Crystal & Space group & Functional & Bulk modulus K [GPa] \\
\hline
Ba$_{2}$HfS$_{4}$ & I4/mmm & r2SCAN & 62 \\
TlBS$_{2}$ & R-3m & r2SCAN+rVV10 & 29 \\
KNaSe & Pnma & r2SCAN+rVV10 & 25 \\
LaAg$_{10}$Zn$_{2}$ & C2/m & r2SCAN & 93 \\
ZnNi$_{3}$B$_{4}$O$_{10}$ & P1 & r2SCAN+U & 147 \\
Y$_{2}$O$_{2}$Se & P-3m1 & r2SCAN & 118 \\
AgGaTeSe & I2$_{1}$2$_{1}$2$_{1}$ & r2SCAN & 50 \\
Ti$_{4}$GaSn & P-6m2 & r2SCAN+rVV10 & 123 \\